Computed values

α-cristobalite SiO2(101) with 4.9 single silanols per nm², band of the O-H stretch of OH bonded to Si (one mode per cell) at the reacting site after the step O-HfI3* + H → O-HfI2* + HI (earlier: HfI4 binds at O-H and loses I as HI), 1.6 nm² cell
functional: r2SCAN+rVV10
remark: not checked against measurements; the product may have lower forms
IR intensity per cell with the field normal to the surface: 42 km/mol

hafnon (hafnium silicate), point defect Mn<sub>i</sub>
functional: DD-RSH-CAM
remark: a lower state may be missing; less sure for a partly filled d or f shell; this method missed its lab check
donor level (+1/0) above E<sub>v</sub>: 6.97 eV
donor level (+1/0) below E<sub>c</sub>: 1.92 eV
acceptor level (0/−1) above E<sub>v</sub>: 8.11 eV
acceptor level (0/−1) below E<sub>c</sub>: 0.79 eV
transition level (−1/−3) above E<sub>v</sub>: 8.35 eV
transition level (−1/−3) below E<sub>c</sub>: 0.54 eV